DFT results

Y8CP3Se4 [#166] by r²SCAN → volume 23 Å³ per atom
Y5AsSe4 [#71] by r²SCAN → resistivity times mean free path along worst axis 14.7 ×10⁻¹⁶ Ω m²
IrLa3Ba [#12] by r²SCAN → elastic constant (C44) 13.4 GPa, elastic constant (C55) 10.9 GPa, elastic constant (C66) 15.3 GPa, elastic constant (C15) -4.7 GPa, elastic constant (C25) -2.4 GPa, elastic constant (C35) 2.2 GPa
SnCu2La [#59] by r²SCAN → shear modulus 32.2 GPa, Young's modulus 84.9 GPa, Poisson ratio 0.32, density 7.60 g/cm³, hydrostatic bulk modulus 76.6 GPa, universal anisotropy index 0.42